Simulation summary

Within PET-OMat-S (machine-learned potential), tetragonal Sc2HfZr5N8 (I4/mmm) is found to have a shear modulus (Hill average) of 149.9 GPa, a Young's modulus (Hill average) of 369.2 GPa, a highest zone-centre vibration of the computed cell of 525.6 cm⁻¹, an energy of mixing from ScZr3N4 and ScHf3N4 in the Pm-3m structure of -2.303 meV/atom, a Poisson's ratio (Hill average) of 0.232 and a longitudinal speed of sound in a polycrystal of 7.672 km/s. monoclinic KHfO3 (C2/c) was studied in DFT-PBEsol, where its volume equals 16.3 Å³ per atom.